DFT results

[MACE-MPA-0 (machine-learned potential)] KYSSe in No. 160: wavenumber of the lowest-lying optical phonon at the Brillouin zone centre (negative if imaginary) = 95.27 cm⁻¹
[PET-OMAD-S (machine-learned potential)] TaNb4Mo in No. 65, +2% uniaxial strain parallel to [100]: wavenumber of the lowest-lying optical phonon at the Brillouin zone centre (negative if imaginary) = 107.7 cm⁻¹